Computed values

LDA gives GaSc2AlO6 (R3) (remark: doubtful: it includes the strain energy of another functional's geometry) an alloy formation enthalpy from the R3 parent compounds GaAl3O6 and GaSc3O6 of 13.40 meV per atom.